formula; case; method; remark; IP [eV]
SnS; sheet; DFT (LDA); -; 4.78
PtSeTe; sheet; DFT-PBEsol; doubtful; 5.62
Bi3SbTe6; two-dimensional crystal; rSCAN; -; 5.53
Pd2TeSeS2; two-dimensional crystal, in-plane strain: -1%, biaxial; DFT (r2SCAN); doubtful; 5.41
Ge2MoCrTe6; two-dimensional crystal, +2% in-plane uniaxial strain perpendicular to the shortest lattice vector, other dimensions fixed; PW91; -; 5.17
W2MoS5Se; sheet, +0.5% uniaxial strain along a shortest lattice vector; DFT-PBE; doubtful; 5.80
TiBr3; two-dimensional crystal; DFT (r2SCAN); -; 5.55
GeSe; two-dimensional crystal, in-plane strain: +1.5%, biaxial; hybrid DFT (HSE06); -; 4.71